Calculated properties

r2SCAN+rVV10 run on tetragonal ZrO2:Ge (P42/nmc, Ge at 6.25% of cations), +3% biaxial strain relative to the polar phase's (001) plane, lowest-energy orientation for this phase, one Zr30Ge2O64 SQS cell (remark: the tetragonal cell is distorted, and is tetragonal only on average) finished: mean Bader charge on Ge atoms = 2.50 e, mean Bader charge on Zr atoms = 2.68 e, mean Bader charge on O atoms = -1.33 e